Calculated properties

monoclinic BiSbTe3 (space group P2/m), titanium on the antimony site, atomically ordered alloy | r2SCAN+rVV10 with HSE06 band edges (remark: this method missed its lab check) | upper limit of the stable charge-state range: 1 e | q_min (lowest stable charge state): 0.00 e
orthorhombic Sb2Se3, boron at an interstitial site | r2SCAN+rVV10 with HSE06 band edges (remark: a lower state may be missing) | upper limit of the stable charge-state range: 3 e | q_min (lowest stable charge state): -1 e
stibnite S3Sb2, ruthenium at an interstitial site | r2SCAN+rVV10 with HSE06 band edges (remark: a lower state may be missing; a charge may not be stable) | upper limit of the stable charge-state range: 6 e
cubic Al4AsSb3 (space group P-43m), tantalum on the aluminum site, atomically ordered alloy | r2SCAN+rVV10 with HSE06 band edges (remark: a charge may not be stable) | upper limit of the stable charge-state range: 2 e
cubic AlGa3P4 (space group P-43m), carbon at an interstitial site, atomically ordered alloy | DD-RSH-CAM (remark: a lower state may be missing; this method missed its lab check) | upper limit of the stable charge-state range: 2 e | q_min (lowest stable charge state): -1 e
cubic S3SeZn4 (space group P-43m), tungsten at an interstitial site, atomically ordered alloy | DFT-HSE06 (remark: a lower state may be missing; this method missed its lab check) | upper limit of the stable charge-state range: 3 e | q_min (lowest stable charge state): -1 e
tetragonal Al2AsSb (space group P-4m2), bromine on the antimony site, atomically ordered alloy | DFT-HSE06 (remark: a further charge may be stable) | upper limit of the stable charge-state range: 2 e | q_min (lowest stable charge state): 0.00 e